RPBE ΔSCF on r2SCAN+rVV10 geometries gives a surface Co atom (bonded to 9 Co, and to Zn of the adsorbate; level with the adsorbate-free surface's top heavy atom; one of 3 alike) beside reacted ZnMe2 (split into CH3Zn (on Co) and CH3 (on Co)) on bare (0001)-oriented cobalt surface (at a coverage of 1.19/nm²) (remark: its lab check passed, but had no case like this; other products may be lower; about the mean of a spin-split line) a core-level Co 2p3/2 binding-energy shift (relative to the substrate's own line) of -0.12 eV.